Computed values

| Crystal | Symmetry | Functional | Formation energy from the elements [eV/atom] |
|---|---|---|---|
| NbMgF₆ | P4/m, No. 83 | r2SCAN | -3.4 |